Simulation summary

Formula & Case & Functional & Remark & Result \\
\hline
polar Pca2₁ Hf$_{0.5}$Zr$_{0.5}$O$_2$ containing La on 6.25% of cation sites together with compensating O-site vacancies on 1.56% of O sites & (111) film, biaxial strain ε = 0%, one quasi-random cation arrangement in a Hf$_{15}$Zr$_{15}$La$_2$O$_{63}$ cell & r²SCAN+rVV10 & - & effective coordination number (ECN) of La 6.5; mean La bond length 2.394 Å; effective coordination number (ECN) of Hf 6.7; mean Hf bond length 2.133 Å; effective coordination number (ECN) of Zr 6.5; mean Zr bond length 2.141 Å \\
(La, Ta) co-doped monoclinic ZrO$_2$ (P21/c) with 3.12% La and 3.12% Ta on the cation sites & fully relaxed, single Zr$_{30}$LaTaO$_{64}$ SQS & r²SCAN+rVV10 & - & effective coordination number (ECN) of La 6.7; mean La bond length 2.355 Å; effective coordination number (ECN) of Zr 6.7; mean Zr bond length 2.144 Å; effective coordination number (ECN) of Ta 6.6; mean Ta bond length 2.048 Å \\
CaTiO$_3$ (perovskite, 8 f.u. cell, 4 La in place of Ca, 4 Ga in place of Ti) & single quasirandom supercell with P1 symmetry at zero stress & r²SCAN+rVV10 & not checked against measurements & ECN of La 8.6; maximum deviation of lanthanum from its ideal crystallographic position 0.19 Å; mean titanium–ligand distance 1.949 Å; shortest Ti–ligand distance 1.875 Å; ECN of Ti 5.9; maximum deviation of titanium from its ideal crystallographic position 0.07 Å \\
antipolar orthorhombic (Pbca) HfO2 with La on 3.12% of the cation sites and F on 1.56% of the anion sites & stress-free, one quasi-random Hf31LaO63F cell & r²SCAN+rVV10 & - & effective coordination number (ECN) of La 6.8; mean La bond length 2.358 Å; effective coordination number (ECN) of Hf 6.8; mean Hf bond length 2.136 Å; effective coordination number (ECN) of O 3.4; mean O bond length 2.136 Å \\
La–Gd co-doped polar o-phase HfO$_2$ (Pca2_1) with La on 6.25% and Gd on 6.25% of cation sites, compensated by vacancies on 3.12% of O sites & fully relaxed, single Hf$_{28}$La$_2$Gd$_2$O$_{62}$ SQS & r²SCAN+rVV10 & - & effective coordination number (ECN) of La 6.8; mean La bond length 2.408 Å; effective coordination number (ECN) of Hf 6.5; mean Hf bond length 2.126 Å; effective coordination number (ECN) of Gd 7.0; mean Gd bond length 2.321 Å \\
perovskite SrTiO3 with 1 La for Sr and 1 Sc for Ti in 8 formula units & one quasi-random cell, stress-free, space group R3 & r²SCAN+rVV10 & not checked against measurements & ECN of La 10.4; maximum deviation of lanthanum from its ideal crystallographic position 0.13 Å; mean titanium–ligand distance 1.948 Å; shortest Ti–ligand distance 1.886 Å; ECN of Ti 5.8; maximum deviation of titanium from its ideal crystallographic position 0.10 Å \\
La–Ge co-doped polar o-phase ZrO$_2$ (Pca2_1) with La on 6.25% and Ge on 3.12% of cation sites, compensated by vacancies on 1.56% of O sites & fully relaxed, single Zr$_{29}$La$_2$GeO$_{63}$ SQS & r²SCAN+rVV10 & - & effective coordination number (ECN) of La 7.1; mean La bond length 2.396 Å; effective coordination number (ECN) of Zr 6.5; mean Zr bond length 2.142 Å; effective coordination number (ECN) of Ge 4.0; mean Ge bond length 1.804 Å \\
antipolar orthorhombic (Pbca) ZrO2 with La on 6.25% of the cation sites and compensating vacancies on 1.56% of the O sites, with the dopants filling adjacent cation planes in turn, normal to the polar phase's b axis & stress-free, Zr30La2O63 cell & r²SCAN+rVV10 & - & effective coordination number (ECN) of La 6.8; mean La bond length 2.409 Å; effective coordination number (ECN) of Zr 6.7; mean Zr bond length 2.147 Å; effective coordination number (ECN) of O 3.3; mean O bond length 2.151 Å \\
orthorhombic antipolar HfO$_2$ (space group No. 61, Pbca) containing lanthanum on 12.5% and tungsten on 6.25% of its cation sites & fully relaxed, single Hf$_{26}$La$_4$W$_2$O$_{64}$ SQS & r²SCAN+rVV10 & - & effective coordination number (ECN) of La 6.9; mean La bond length 2.380 Å; effective coordination number (ECN) of Hf 6.6; mean Hf bond length 2.137 Å; effective coordination number (ECN) of W 5.9; mean W bond length 1.946 Å \\
CaTiO$_3$ (perovskite, 8 f.u. cell, 1 La in place of Ca, 1 N in place of O) & lowest in energy of the arrangements tried, cell shape and volume relaxed, space group P1 & r²SCAN+rVV10 & not checked against measurements & ECN of La 8.5; maximum deviation of lanthanum from its ideal crystallographic position 0.12 Å; mean titanium–ligand distance 1.957 Å; shortest Ti–ligand distance 1.868 Å; ECN of Ti 5.9; maximum deviation of titanium from its ideal crystallographic position 0.11 Å \\
monoclinic P21/c HfO$_2$ with 12.5% cation-site La doping and 3.12% of O sites vacant for charge compensation & lattice-matched to the polar phase's (001) plane under 0% biaxial strain, own minimum-energy orientation, cation disorder from a single Hf$_{28}$La$_4$O$_{62}$ SQS & r²SCAN+rVV10 & - & effective coordination number (ECN) of La 6.6; mean La bond length 2.390 Å; effective coordination number (ECN) of Hf 6.5; mean Hf bond length 2.121 Å; effective coordination number (ECN) of O 3.2; mean O bond length 2.133 Å \\
antipolar orthorhombic (Pbca) Hf0.5Zr0.5O2 with La on 3.12% of the cation sites, Ga on 3.12% of the cation sites and compensating vacancies on 1.56% of the O sites & stress-free, one quasi-random Hf15Zr15LaGaO63 cell & r²SCAN+rVV10 & - & effective coordination number (ECN) of La 6.4; mean La bond length 2.423 Å; effective coordination number (ECN) of Hf 6.7; mean Hf bond length 2.127 Å; effective coordination number (ECN) of Zr 6.8; mean Zr bond length 2.149 Å \\
tetragonal Hf$_{0.5}$Zr$_{0.5}$O$_2$:La,Ta (P42/nmc, 6.25% La and 6.25% Ta relative to all cations) & fully relaxed, single Hf$_{14}$Zr$_{14}$La$_2$Ta$_2$O$_{64}$ SQS & r²SCAN+rVV10 & - & effective coordination number (ECN) of La 7.8; mean La bond length 2.415 Å; effective coordination number (ECN) of Hf 6.5; mean Hf bond length 2.130 Å; effective coordination number (ECN) of Zr 6.7; mean Zr bond length 2.158 Å \\
antipolar Pbca phase of Hf$_{0.5}$Zr$_{0.5}$O$_2$ with 6.25% of the cations replaced by La, another 6.25% by Y and 3.12% of the O atoms removed for charge compensation & fully relaxed, single Hf$_{14}$Zr$_{14}$La$_2$Y$_2$O$_{62}$ SQS & r²SCAN+rVV10 & - & effective coordination number (ECN) of La 7.2; mean La bond length 2.439 Å; effective coordination number (ECN) of Hf 6.6; mean Hf bond length 2.126 Å; effective coordination number (ECN) of Zr 6.5; mean Zr bond length 2.142 Å \\
monoclinic (P21/c) ZrO2 with La on 12.5% of the cation sites and compensating vacancies on 3.12% of the O sites, with the dopants filling adjacent cation planes in turn, normal to the polar phase's a axis & variable-cell relaxation to zero stress, Zr$_{28}$La$_4$O$_{62}$ supercell & r²SCAN+rVV10 & - & effective coordination number (ECN) of La 6.4; mean La bond length 2.406 Å; effective coordination number (ECN) of Zr 6.4; mean Zr bond length 2.136 Å; effective coordination number (ECN) of O 3.2; mean O bond length 2.150 Å \\
La,Ce-codoped t-Hf$_{0.5}$Zr$_{0.5}$O$_2$ (P42/nmc) with 12.5% La and 6.25% Ce on the cation sublattice and 3.12% of O sites vacant for charge compensation & fully relaxed, single Hf$_{13}$Zr$_{13}$La$_4$Ce$_2$O$_{62}$ SQS & r²SCAN+rVV10 & the tetragonal cell is distorted, and is tetragonal only on average & effective coordination number (ECN) of La 7.7; mean La bond length 2.441 Å; effective coordination number (ECN) of Hf 6.6; mean Hf bond length 2.132 Å; effective coordination number (ECN) of Zr 6.7; mean Zr bond length 2.163 Å \\